gaseous Ge(OAc)2, name: bis(acetato)germanium; ωB97M-V//ωB97X-D3(BJ); Ge 4p component of the MO hosting the attached electron after anion rearrangement: 90 %; O 2p component of the MO hosting the attached electron after anion rearrangement: 6 %; excess-electron orbital RMS radius, rearranged anion: 2.0 Å